Calculated properties

Formula & Symmetry & System & Method & Magnetic-ion share of the DOS at whichever edge of that gap has the smaller share [%] \\
\hline
Mg2CoO4 & Cmmm & double counting: following, bands: pbesol, kelvin: 600 & PBEsol+DMFT at 600 K & 78 \\
MnVO3 & P-1 & double counting: following, bands: pbesol, kelvin: 600 & PBEsol+DMFT at 600 K & 83 \\
Li$_4$AgO$_3$ & Pmmm & double counting: following, bands: r2scan, kelvin: 600 & r2SCAN+DMFT at 600 K & 35 \\
Na2NiScO4 & P-1 & double counting: following, bands: r2scan, kelvin: 600 & r2SCAN+DMFT at 600 K & 46 \\
pyrochlore Lu$_2$V$_2$O$_7$ & - & double counting: following, bands: r2scan, kelvin: 600 & r2SCAN+DMFT at 600 K & 85 \\
Fe4O7 & C2/c & double counting: following, bands: pbesol, kelvin: 600 & PBEsol+DMFT at 600 K & 32 \\
CsNiO$_2$ & C2/m & double counting: following, bands: pbesol, kelvin: 600 & PBEsol+DMFT at 600 K & 52 \\
K$_2$V$_2$S$_5$ & C2/c & double counting: following, bands: r2scan, kelvin: 600 & r2SCAN+DMFT at 600 K & 0.00 \\
La$_3$NiAlS$_7$ & P6$_3$ & - & PBEsol+DMFT at 600 K & 28 \\
Cr$_2$TeO$_6$ & P4$_2$/mnm & double counting: following, kelvin: 600 & PBEsol+DMFT at 600 K & 49 \\
Ca$_3$ZnCoO$_6$ & Cmcm & - & PBEsol+DMFT at 600 K & 0.00 \\
Fe$_2$O$_3$ & Ia-3 & - & PBEsol+DMFT at 600 K & 40 \\
La$_3$NiAlSe$_7$ & P6$_3$ & double counting: following, bands: pbesol, kelvin: 600 & PBEsol+DMFT at 600 K & 18 \\
Cs$_2$BeMoO$_4$ & F-43m & double counting: following, bands: pbesol, kelvin: 600 & PBEsol+DMFT at 600 K & 68 \\
Mo$_2$O$_2$BrCl$_5$ & Pc & - & PBEsol+DMFT at 600 K & 64 \\
CoI$_2$O$_9$ & P-3c1 & double counting: following, kelvin: 600 & PBEsol+DMFT at 600 K & 62 \\